First-principles data

Task: estimate the RPBE result for NiAs-type molybdenum mononitride [P63/mmc, No. 194].
Answer: near-Fermi-level density of states (DOS, window half-width ≈ 0.2 eV) 0.495 states/eV per atom and ⟨vF⟩ 6.638 10⁵ m/s